Simulation summary

We ran PBE0@PBE on rhombohedral GeSe and found that its calculated energy gap is 1.42 eV. When GeSe (orthorhombic distorted rocksalt, Pnma) is measured, the band gap is 1.1 eV.